DFT results

formula  case  functional  remark  result
atomic Cl adsorbed on aminated monoclinic HfO2(001), with 3.8 bridging NH2 and 3.8 bridging OH per nm²  coverage 0.95 per nm²  r2SCAN+rVV10  the surface is metastable, as it has a lower form  deformation energy of the surface 0.83 eV; interaction energy of the deformed adsorbate and surface -2.40 eV; nonlocal dispersion term of the adsorption energy -0.15 eV; zero-point energy change on adsorption 0.03 eV; highest harmonic wavenumber of the adsorbate 239 cm-1
SiH2 adsorbed on α-cristobalite SiO2(101) with 2.4 OSiMe3 and 2.4 OH per nm²  coverage 0.61 per nm², intact  r2SCAN+rVV10  distant slab atoms move, so it may depend on the cell's size; one of several forms of this termination; at best metastable, as a reacted form is lower in r2SCAN+rVV10  deformation energy of the surface 0.33 eV; deformation energy of the adsorbate 0.01 eV; interaction energy of the deformed adsorbate and surface -1.48 eV; nonlocal dispersion term of the adsorption energy -0.24 eV; zero-point energy change on adsorption 0.14 eV; highest harmonic wavenumber of the adsorbate 2120 cm-1